{"formula": "TaMo2Mn", "sg": "Immm", "xc": "r2SCAN+rVV10", "ΔEf [eV atom⁻¹]": 0.05}
{"formula": "Ag2CdGeS4", "sg": "I-42m", "case": "-1% uniaxial strain parallel to [100]", "xc": "DFT-PBEsol", "strain energy per atom [meV/atom]": 0.206, "uniaxial stress (tension positive) [GPa]": -0.293}